First-principles data

At the r2SCAN+rVV10 level, WSe2 (space group P63/mmc) (2H polytype, in tension along [10-10], other stresses relaxed) shows a shortest W-Se distance (among the unstrained crystal's neighbours, at the highest stress) of 2.52 Å and a longest W-Se distance (among the unstrained crystal's neighbours, at the highest stress) of 2.90 Å.